DFT results

Task: estimate the DFT-r2SCAN result for tetragonal Nb3Si2 [P4/mbm] ((110) biaxial strain, ε = -1%).
Answer: strain normal to the (110) plane 0.683 %

Q: What does DFT-r2SCAN give for tetragonal Al3Co4Ti [P4/mmm] ((110) biaxial strain, ε = +1.2%)?
A: The strain normal to the (110) plane is -0.828 %.